DFT results

DFT (PBEsol) run on HgO (space group P63mc), on the lattice of CdO finished: average nearest-neighbour interatomic distance = 2.171 Å, mean distance between the mercury site and the 4 closest atoms = 2.198 Å
HSE06 hybrid DFT run on Ca2Cu2Sn (space group Cmmm), lattice fixed to that of Y2Cu2Sn (remark: without LO-TO splitting) finished: top zone-centre optical mode = 208 cm⁻¹
r2SCAN meta-GGA run on ScAg3As2O8 (space group C2/m), under an applied pressure of 2 GPa (remark: without LO-TO splitting) finished: top zone-centre optical mode = 862 cm⁻¹
DFT (PBEsol) run on HfZrO4 (space group I-4m2), under an applied pressure of 5 GPa finished: lowest optical-branch frequency at the BZ center (negative for an imaginary mode) = 119.0 cm⁻¹, Tr(κL)/3 at room temperature = 10.93 W/m·K, κL (⊥ c, 300 K) = 13.82 W/m·K, phonon thermal conductivity along the c-axis at room temperature = 5.145 W/m·K, mean κ_lat of the monoisotopic crystal at room temperature = 10.98 W/m·K
PBEsol+D3(BJ) run on zinc-blende GaN (space group F-43m), -2% biaxial strain in the (110) plane finished: energy relative to the unstrained structure = 12.64 meV atom⁻¹, mean in-plane stress σ∥ (positive = tensile) = -8.374 GPa
HSE06 hybrid DFT run on InGa4PSb4 (space group I-4) finished: computed E_gap = 0.86 eV
r²SCAN+D3(BJ) run on SiTe2 (space group Ibam) finished: V/N = 34.7 Å³ per atom
r²SCAN+D3(BJ)-ATM run on KLuRuH6 (space group F-43m) finished: V/N = 10.2 Å³ per atom
DFT (PBEsol) run on Nb5Pb3 (space group Cmmm) finished: bulk modulus = 142 GPa
DFT (PBEsol) run on Sc2C (space group Fd-3m) finished: ΔEf = -0.49 eV per atom
DFT-LDA run on Hg3ZnS4 (space group I-42m) finished: lowest optical-branch frequency at the BZ center (negative for an imaginary mode) = 29.50 cm⁻¹
r²SCAN-L run on β-MoB (space group Cmcm) finished: N(E) within ~0.2 eV of EF = 0.455 states/eV per atom, average vF = 5.705 10⁵ m/s
r²SCAN+D3(BJ) run on SiGeS2Se2 (space group P21) finished: average nearest-neighbor distance around Si (CN = 4) = 2.207 Å, average nearest-neighbor distance around Ge (CN = 4) = 2.297 Å
PET-OMAD-S (machine-learned potential) run on MgCd4S5 (space group R3m) finished: V/N = 24.3 Å³ per atom
DFT (PBEsol) run on Cs2RbWBr6 (space group Fm-3m) finished: ΔEf = -1.21 eV per atom
DFT (PBEsol) run on SrLi2GeS2Se2 (space group C2), -2% biaxial strain in the (001) plane finished: energy relative to the unstrained structure = 4.825 meV atom⁻¹, mean in-plane stress σ∥ (positive = tensile) = -1.792 GPa
r2SCAN meta-GGA run on Sc2ZnAl3 (space group R-3m), (0001) in-plane biaxial strain of +0.75% finished: V/N = 17.8 Å³ per atom
DFT (PBEsol) run on Au2Te2S (space group C2/m) finished: N(E) within ~0.2 eV of EF = 0.265 states/eV per atom, arithmetic mean of the Voigt and Reuss shear moduli = 7.25 GPa, VRH Young's modulus = 19.71 GPa, Poisson's ratio from the Hill-averaged bulk and shear moduli = 0.359, polycrystalline longitudinal sound velocity = 1.939 km/s, polycrystalline transverse sound velocity = 0.909 km/s
MACE-MPA-0 (machine-learned potential) run on In3AlSb4 (space group Pm) finished: lowest optical-branch frequency at the BZ center (negative for an imaginary mode) = 33.80 cm⁻¹
PET-OMAD-S (machine-learned potential) run on CsCuC2 (space group P42/mmc), uniaxial [110] strain of +0.75% finished: V/N = 27.2 Å³ per atom
DFT (PBEsol) run on B2 PdAl (space group Pm-3m), +2.25% [110]/[001] shear strain finished: lowest optical-branch frequency at the BZ center (negative for an imaginary mode) = 223.2 cm⁻¹
r2SCAN meta-GGA run on MgZn3Zr4Rh4 (space group I4mm) finished: N(E) within ~0.4 eV of EF = 0.592 states/eV per atom, highest phonon frequency at q = 0 for the cell used in the calculation = 315.9 cm⁻¹, alloy formation enthalpy from the P4/nmm parent compounds MgZrRh and ZnZrRh = -0.595 meV atom⁻¹
HISS run on YNi2Zn4 (space group I4/mmm) finished: V/N = 14.7 Å³ per atom
DFT (PBEsol) run on half-Heusler ScPdSb finished: V/N = 20.8 Å³ per atom